Q: What does harmonic transition-state theory on optB88-vdW//rev-vdW-DF2 give for the reaction Co(iPr-amd)2* + H* → Co(iPr-amd)* + HiPr-amd* on Co(0001) (HiPr-amd: N,N'-diisopropylacetamidine, iPr-amd: N,N'-diisopropylacetamidinate) (remark: the same calculation in rev-vdW-DF2 missed its lab check on barriers; DFT didn't follow the whole path)?
A: The log10 of the reverse rate constant in s⁻¹ at 300 °C, per site at unit coverages is 7.2.

Task: estimate the harmonic transition-state theory on RPBE//rev-vdW-DF2 result for the reaction CH3CH2CH3* → CH3CH2CH2* + H* on Al-terminated NiAl(100).
Answer: log10 of the reverse rate constant in s⁻¹ at 300 °C, per site at unit coverages -0.2 and log10 of the fraction of gas-phase collisions with the surface that lead to reaction at 300 °C -13.2